Relaxed structures from a DFT study of the reaction O-BH2* + NH3 → O-BH(NH2)* + H2 (co-reactant's ligand exchange; following O-H* + BH3 → O-BH2* + H2; the grafted B is bonded to one O of the surface) on α-cristobalite SiO2(101) with 4.9 single silanols per nm²

They can include metastable forms, forms that only their symmetry keeps from distorting, and reference structures, such as a clean host or a free molecule. Many lattices were held, and may come from another functional. Learned potentials proposed many of the starting structures, and made any amorphous part.

A slab (1 B, 18 H, 1 N, 64 O and 32 Si atoms), relaxed in r2SCAN+rVV10 with the first 40 atoms held:
116
Lattice="12.8567 0 0 -2.0524 12.6918 0 0 0 22.5" pbc="T T F"
H 7.08 2.814 6
H 3.353 5.987 6
H -0.375 9.16 6
H 8.755 12.333 6
H 1.73 0.184 6.474
H 10.859 3.357 6.474
H 7.132 6.53 6.474
H 3.405 9.703 6.474
O 5.86 1.102 7.332
O 2.133 4.275 7.332
O 11.262 7.448 7.332
O 7.535 10.621 7.332
Si 6.589 2.542 7.355
Si 2.862 5.715 7.355
Si -0.866 8.888 7.355
Si 8.264 12.061 7.355
Si 2.254 0.295 7.843
O 9.267 0.518 7.774
Si 11.383 3.467 7.843
O 5.539 3.691 7.774
Si 7.656 6.64 7.843
O 1.812 6.864 7.774
Si 3.929 9.813 7.843
O 10.941 10.037 7.774
O 0 2.816 7.898
O 9.129 5.989 7.898
O 5.402 9.162 7.898
O 1.675 12.335 7.898
Si 5.232 0.017 8.345
O 2.383 1.84 8.29
Si 1.505 3.19 8.345
O 11.512 5.013 8.29
Si 10.634 6.363 8.345
O 7.785 8.186 8.29
Si 6.907 9.536 8.345
O 4.058 11.358 8.29
O 7.806 2.577 8.414
O 4.078 5.75 8.414
O 0.351 8.923 8.414
O 9.481 12.096 8.414
Si 10.776 11.238 8.847
Si 9.108 1.721 8.853
O 10.409 2.677 8.864
Si 5.379 4.893 8.853
O 6.681 5.848 8.865
Si 1.649 8.065 8.853
O 2.953 9.019 8.867
O -0.772 12.188 8.869
O 5.25 0.63 9.841
O 1.537 3.831 9.823
O 10.68 7.015 9.817
O 6.921 10.17 9.829
O 10.531 10.656 10.333
O 8.937 1.155 10.355
O 5.193 4.319 10.353
O 1.441 7.493 10.351
O 0.133 2.121 11.233
O 9.227 5.325 11.194
Si 10.004 6.744 11.249
Si 4.618 0.381 11.304
Si 0.883 3.557 11.267
O 5.479 8.512 11.263
Si 6.272 9.926 11.285
O 1.766 11.66 11.288
O -0.158 4.742 11.612
O 8.973 7.937 11.586
O 5.268 11.138 11.64
O 3.604 1.592 11.652
Si 9.43 1.37 11.885
Si 5.687 4.53 11.883
Si 1.93 7.671 11.886
Si 11.05 10.83 11.852
O -0.34 10.171 12.007
O 10.9 0.749 12.125
O 7.164 3.922 12.112
O 3.405 7.056 12.087
O 9.556 2.937 12.265
O 5.796 6.094 12.268
O 2.038 9.23 12.305
O -1.65 12.385 12.26
O 5.78 0.39 12.426
Si 12.453 1.09 12.373
O 2.048 3.592 12.389
Si 8.708 4.307 12.351
O 11.16 6.756 12.382
Si 4.938 7.46 12.378
O 7.449 9.923 12.395
Si 1.18 10.595 12.356
Si -0.387 5.878 12.746
Si 8.756 9.044 12.75
O 8.376 0.611 12.836
Si 3.374 2.747 12.767
O 4.65 3.736 12.839
O 0.89 6.868 12.834
O 10.036 10.038 12.837
Si 5.084 12.268 12.797
O -0.165 1.77 13.835
O 8.924 5.035 13.798
O 1.316 11.277 13.817
O 5.063 8.125 13.856
H 0.741 1.728 14.175
O 3.004 2.093 14.212
H 9.823 4.98 14.156
O -0.755 5.171 14.168
H 8.67 7.361 14.219
H 5.954 8.25 14.208
O 8.466 8.304 14.168
H -0.374 4.303 14.344
O 4.99 11.61 14.27
H 4.463 10.812 14.369
H 3.591 1.427 14.584
H -0.948 9.911 14.558
B 0.591 11.334 14.988
N -0.548 10.565 15.214
H 0.971 12.092 15.837
H -1.075 10.644 16.068

A slab (1 B, 18 H, 1 N, 64 O and 32 Si atoms), relaxed in r2SCAN+rVV10 with the first 40 atoms held:
116
Lattice="12.8567 0 0 -2.0524 12.6918 0 0 0 22.5" pbc="T T F"
H 7.08 2.814 6
H 3.353 5.987 6
H -0.375 9.16 6
H 8.755 12.333 6
H 1.73 0.184 6.474
H 10.859 3.357 6.474
H 7.132 6.53 6.474
H 3.405 9.703 6.474
O 5.86 1.102 7.332
O 2.133 4.275 7.332
O 11.262 7.448 7.332
O 7.535 10.621 7.332
Si 6.589 2.542 7.355
Si 2.862 5.715 7.355
Si -0.866 8.888 7.355
Si 8.264 12.061 7.355
Si 2.254 0.294 7.843
O 9.266 0.518 7.774
Si 11.383 3.467 7.843
O 5.539 3.691 7.774
Si 7.656 6.64 7.843
O 1.812 6.864 7.774
Si 3.929 9.813 7.843
O 10.942 10.037 7.774
O 0 2.816 7.898
O 9.129 5.989 7.898
O 5.402 9.162 7.898
O 1.675 12.335 7.898
Si 5.232 0.017 8.345
O 2.383 1.84 8.29
Si 1.505 3.19 8.345
O 11.512 5.013 8.29
Si 10.634 6.363 8.345
O 7.785 8.186 8.29
Si 6.907 9.536 8.345
O 4.058 11.358 8.29
O 7.806 2.577 8.414
O 4.078 5.75 8.414
O 0.351 8.923 8.414
O 9.48 12.096 8.414
Si 9.108 1.72 8.853
O 10.409 2.677 8.865
Si 5.379 4.894 8.854
O 6.681 5.85 8.865
Si 1.651 8.064 8.851
O 2.953 9.022 8.868
Si 10.777 11.238 8.851
O -0.773 12.189 8.868
O 5.236 0.636 9.84
O 1.531 3.837 9.82
O 10.67 7.015 9.818
O 6.923 10.186 9.822
O 1.456 7.466 10.34
O 10.547 10.665 10.344
O 8.937 1.145 10.353
O 5.197 4.327 10.357
O 0.124 2.138 11.242
O 9.215 5.34 11.214
O 5.469 8.518 11.224
Si 4.597 0.41 11.306
Si 0.873 3.575 11.264
Si 9.997 6.758 11.255
Si 6.26 9.931 11.266
O 1.729 11.7 11.3
O -0.17 4.763 11.6
O 8.972 7.958 11.591
O 5.246 11.134 11.629
O 3.6 1.63 11.665
Si 9.423 1.367 11.884
Si 5.685 4.547 11.888
Si 1.935 7.672 11.873
Si 11.05 10.842 11.872
O -0.342 10.191 12.045
O 10.894 0.755 12.14
O 7.156 3.932 12.133
O 3.413 7.072 12.113
O 2.045 9.24 12.238
O 9.54 2.935 12.254
O 5.805 6.114 12.264
O -1.654 12.401 12.273
O 5.774 0.417 12.417
Si 12.448 1.106 12.383
O 2.04 3.631 12.38
Si 8.704 4.31 12.363
O 11.155 6.771 12.385
Si 4.951 7.48 12.364
O 7.426 9.941 12.387
Si 1.188 10.598 12.359
Si -0.389 5.895 12.741
Si 8.738 9.07 12.748
O 8.364 0.599 12.829
Si 3.36 2.785 12.782
O 4.639 3.774 12.848
O 0.891 6.881 12.826
O 10.011 10.065 12.84
Si 5.061 12.269 12.773
O -0.169 1.789 13.843
O 8.936 5.01 13.82
O 5.141 8.185 13.823
O 1.426 11.18 13.832
H 0.745 1.772 14.169
O 2.98 2.158 14.227
H 9.845 4.968 14.154
O -0.751 5.185 14.163
H 6.046 8.185 14.17
O 8.386 8.337 14.159
O 4.876 11.593 14.24
H -0.354 4.325 14.344
H 8.719 7.439 14.286
H 4.81 10.63 14.27
H 3.556 1.496 14.66
B 1.117 11.841 14.979
H 3.106 12.449 15.318
H 0.005 11.838 15.422
N 2.141 12.581 15.606
H 4.087 0.244 16.543

A slab (1 B, 18 H, 1 N, 64 O and 32 Si atoms), relaxed in r2SCAN+rVV10 with the first 40 atoms held:
116
Lattice="12.8567 0 0 -2.0524 12.6918 0 0 0 22.5" pbc="T T F"
H 7.08 2.814 6
H 3.353 5.987 6
H -0.375 9.16 6
H 8.755 12.333 6
H 1.73 0.184 6.474
H 10.859 3.357 6.474
H 7.132 6.53 6.474
H 3.405 9.703 6.474
O 5.86 1.102 7.332
O 2.133 4.275 7.332
O 11.262 7.448 7.332
O 7.535 10.621 7.332
Si 6.589 2.542 7.355
Si 2.862 5.715 7.355
Si -0.866 8.888 7.355
Si 8.264 12.061 7.355
Si 2.254 0.294 7.843
O 9.266 0.518 7.774
Si 11.383 3.467 7.843
O 5.539 3.691 7.774
Si 7.656 6.64 7.843
O 1.812 6.864 7.774
Si 3.929 9.813 7.843
O 10.942 10.037 7.774
O 0 2.816 7.898
O 9.129 5.989 7.898
O 5.402 9.162 7.898
O 1.675 12.335 7.898
Si 5.232 0.017 8.345
O 2.383 1.84 8.29
Si 1.505 3.19 8.345
O 11.512 5.013 8.29
Si 10.634 6.363 8.345
O 7.785 8.186 8.29
Si 6.907 9.536 8.345
O 4.058 11.358 8.29
O 7.806 2.577 8.414
O 4.078 5.75 8.414
O 0.351 8.923 8.414
O 9.48 12.096 8.414
Si 9.108 1.72 8.853
O 10.409 2.677 8.865
Si 5.379 4.894 8.854
O 6.681 5.849 8.865
Si 1.65 8.063 8.851
O 2.952 9.021 8.867
Si 10.777 11.238 8.852
O -0.773 12.189 8.867
O 5.235 0.636 9.84
O 1.533 3.837 9.819
O 10.674 7.014 9.818
O 6.924 10.183 9.823
O 1.452 7.463 10.339
O 10.548 10.669 10.347
O 8.934 1.151 10.355
O 5.195 4.328 10.357
O 0.131 2.13 11.236
O 9.219 5.334 11.208
O 5.466 8.514 11.223
Si 4.598 0.405 11.306
Si 0.875 3.57 11.262
Si 10 6.754 11.254
Si 6.261 9.927 11.268
O 1.731 11.694 11.298
O -0.174 4.753 11.598
O 8.973 7.951 11.588
O 5.247 11.13 11.631
O 3.599 1.623 11.67
Si 9.421 1.37 11.887
Si 5.684 4.546 11.888
Si 1.932 7.665 11.873
Si 11.047 10.842 11.877
O 10.893 0.759 12.137
O 7.156 3.932 12.127
O 3.41 7.066 12.109
O -0.343 10.193 12.051
O 2.04 9.232 12.239
O 9.538 2.935 12.267
O 5.804 6.112 12.267
O -1.659 12.399 12.286
O 5.774 0.412 12.416
Si 12.447 1.107 12.382
O 2.041 3.628 12.378
Si 8.702 4.311 12.362
O 11.156 6.765 12.385
Si 4.947 7.477 12.363
O 7.425 9.93 12.389
Si 1.189 10.593 12.358
Si -0.39 5.884 12.74
Si 8.739 9.06 12.748
O 8.364 0.596 12.831
Si 3.36 2.781 12.784
O 4.64 3.77 12.848
O 0.891 6.87 12.825
O 10.009 10.059 12.841
Si 5.062 12.265 12.776
O -0.171 1.806 13.836
O 8.928 5.025 13.814
O 5.13 8.186 13.822
O 1.439 11.178 13.83
H 0.741 1.784 14.166
O 2.977 2.158 14.229
H 9.832 4.977 14.158
O -0.747 5.166 14.159
H 6.033 8.189 14.172
O 8.396 8.318 14.156
O 4.879 11.59 14.243
H -0.383 4.285 14.31
H 8.699 7.406 14.258
H 4.789 10.63 14.27
H 3.547 1.494 14.665
B 1.107 11.835 14.973
H 3.09 12.448 15.344
H -0.011 11.828 15.399
N 2.121 12.575 15.618
H 4.052 0.234 16.554
